PET-OMat-S (machine-learned potential) run on aluminium nitride (AlN) (R3m), +1.6% uniaxial strain along [0001] finished: energy relative to the unstrained cell = 3.049 meV/atom, uniaxial stress, positive in tension = 5.837 GPa
r2SCAN run on RbSrCO3F (P-6m2), +2% biaxial strain in the (10-10) plane finished: energy relative to the unstrained cell = 3.884 meV/atom, mean in-plane stress, positive in tension = 1.774 GPa
PBEsol run on beta-NaFeO2-type magnesium silicon nitride, +2.4% uniaxial strain along [100], other dimensions held finished: energy relative to the unstrained cell = 5.793 meV/atom, uniaxial stress, positive in tension = 7.176 GPa
PET-MAD-S 1.6 (machine-learned potential) run on delafossite copper indium oxide (R-3m), +1.2% shear strain between [11-20] and [1-100] finished: energy relative to the unstrained cell = 0.280 meV/atom, shear stress = 0.574 GPa
HSE12 run on Ga3In2Bi5 (I-4m2), +0.8% biaxial strain in the (100) plane finished: energy relative to the unstrained cell = 1.184 meV/atom, mean in-plane stress, positive in tension = 0.665 GPa
MACE-MPA-0 (machine-learned potential) run on BaZnGe (P6_3/mmc), +2.4% biaxial strain in the (0001) plane finished: energy relative to the unstrained cell = 8.611 meV/atom, mean in-plane stress, positive in tension = 1.921 GPa
EAM (force field) run on copper (Cu), +1.5% biaxial strain in the (110) plane finished: energy relative to the unstrained cell = 3.828 meV/atom, mean in-plane stress, positive in tension = 3.420 GPa
GFN1-xTB (tight binding) run on Si2GeSn (P3m1), -3% biaxial strain in the (10-10) plane, other dimensions held finished: energy relative to the unstrained cell = 25.68 meV/atom, mean in-plane stress, positive in tension = -5.891 GPa
PET-OMat-S (machine-learned potential) run on Pd4S (P-421c), +2.4% uniaxial strain along [100] finished: energy relative to the unstrained cell = 3.247 meV/atom, uniaxial stress, positive in tension = 2.866 GPa
rigid-ion Morse (force field) run on h-BN-type magnesia, -1.5% biaxial strain in the (11-20) plane finished: energy relative to the unstrained cell = 2.213 meV/atom, mean in-plane stress, positive in tension = -2.077 GPa
PBEsol run on SrMgS2O8 (R-3), -1.5% biaxial strain in the (0001) plane finished: energy relative to the unstrained cell = 2.213 meV/atom, mean in-plane stress, positive in tension = -2.063 GPa
PET-OMat-S+D3(BJ) (machine-learned potential) run on NaBO2 (Cmc21), -1.5% uniaxial strain along [010] (remark: doubtful: it relaxed to a cell whose proportions differ from the given one's by over 8%) finished: energy relative to the unstrained cell = 0.575 meV/atom, uniaxial stress, positive in tension = -0.866 GPa
LDA run on Ba2InPO6 (Fm-3m), +2.25% biaxial strain in the (001) plane finished: energy relative to the unstrained cell = 11.32 meV/atom, mean in-plane stress, positive in tension = 6.382 GPa
PET-OMat-S (machine-learned potential) run on NaCl-type strontia, +1.6% biaxial strain in the (001) plane finished: energy relative to the unstrained cell = 4.637 meV/atom, mean in-plane stress, positive in tension = 2.538 GPa
PET-MAD-S 1.6 (machine-learned potential) run on YScV2O8 (I-4), -1.5% biaxial strain in the (001) plane finished: energy relative to the unstrained cell = 4.772 meV/atom, mean in-plane stress, positive in tension = -4.676 GPa
PBEsol run on LiScPtSi (F-43m), -1% biaxial strain in the (001) plane finished: energy relative to the unstrained cell = 1.772 meV/atom, mean in-plane stress, positive in tension = -1.827 GPa